{"compound": "first TS of Ta-O cleavage (Ta2O5 cluster model TaO(OH)2-OTaO(OH)2, etching species F⁻, aqueous)", "system": "6 further explicit waters, etchant at 1 mol/L, a path on which the metal first binds the new group; at this point: Ta-F forms", "method": "ωB97M-V/SMD//B3LYP-D4", "Wiberg bond index of the Ta–O bond to the leaving group": 0.71, "IAO charge on the central Ta atom [e]": 1.93, "IAO-derived partial atomic charge on the O being displaced [e]": -0.80, "Wiberg index for the partially formed Ta-F bond": 0.05}